Computed values

| Compound | Case | Functional | Remark | Result |
|---|---|---|---|---|
| boron-doped R3m InGaZnO4 with a dopant concentration of 1.4×10²¹ cm⁻³ (11.1% of the indium sites) | crystal with Ga and Zn in separate layers, periodic array of neutral dopants, at the undoped r2SCAN lattice, lowest competing form, site symmetry 1 | r²SCAN | not checked against measurements | energy relative to the preferred form with site symmetry m 0.17 eV; mean radius R_1 of the first coordination shell of B 2.285 Å; length of the shortest bond to boron 1.390 Å; longest bond length around B 3.199 Å; distance of B from the ideal lattice position 1.12 Å |
| tellurium-doped R3m InGaZnO4 with a dopant concentration of 1.4×10²¹ cm⁻³ (11.1% of the gallium sites) | crystal with Ga and Zn in separate layers, periodic array of neutral dopants, at the undoped r2SCAN lattice, lowest competing form, site symmetry 1 | r²SCAN | not checked against measurements | energy relative to the preferred form with site symmetry m 0.28 eV; mean radius R_1 of the first coordination shell of Te 2.057 Å; length of the shortest bond to tellurium 2.009 Å; longest bond length around Te 2.073 Å; distance of Te from the ideal lattice position 0.37 Å |